DFT results

reaction SiI* + H* → HI* + Si* on Si-terminated TiSi(210) (axes b < c < a) | optB88-vdW//rev-vdW-DF2 (remark: the same calculation in rev-vdW-DF2 missed its lab check; the saddle is only one stage's, and another may be higher; DFT didn't follow the whole path) | activation energy relative to the separately adsorbed reactants 1.72 eV